YPaC2 (space group I41/amd) by r2SCAN -> cell volume per atom 16.7 Å³/atom
YPa2C3 (space group I41/amd) by r2SCAN -> cell volume per atom 16.6 Å³/atom
Ta5Ni4P4 (space group I4/m) by r2SCAN -> cell volume per atom 13.2 Å³/atom
V2MnFe (space group Fm-3m), non-spin-polarized by r2SCAN -> cell volume per atom 11.5 Å³/atom